DFT results

## gas-phase dissociative electron attachment e⁻ + PhCHO → Ph + HCO⁻, parent molecule: benzaldehyde
B2GP-PLYP-D3(BJ)//ωB97X-D3(BJ) results
remark: not checked against measurements
thermodynamic threshold (T = 0 K): 4.00 eV

## H⁻ formation from gaseous RuHF by electron-induced ion-pair dissociation, leaving RuF⁺
B2GP-PLYP-D3(BJ)//ωB97X-D3(BJ) results
remark: not checked against measurements; a ground state's spin is unsure
thermodynamic threshold (T = 0 K): 10.33 eV

## dissociative electron capture by gaseous SiH₃(NiPr₂) to form the SiH₃⁻ anion and neutral NiPr₂
PBE0-D3(BJ)//ωB97X-D3(BJ) results
remark: not checked against measurements
thermodynamic threshold (T = 0 K): 2.23 eV

## gas-phase dissociative ionization e⁻ + CuMe → Cu + CH3⁺ + 2 e⁻
CCSD(T)//ωB97X-D3(BJ) results
remark: not checked against measurements
thermodynamic threshold (T = 0 K): 12.30 eV